Simulation summary

Q: What does r²SCAN on HSE06 geometries give for the carbon-carbon pair (C(i)–C(i)) in 4H-SiC (4H polytype, charge +1, spin 1/2, about Cs symmetry, nucleus: C with 4 Si at 1.80 to 1.90 Å, 2.8 Å from the atom with the most spin, mean of 2 alike) (remark: in a test radical the isotropic part was over 25% off the all-electron value)?
A: The ¹³C isotropic hyperfine parameter a_iso is 22.1 MHz and the b(¹³C) (where A∥ = a + 2b) is 7.28 MHz.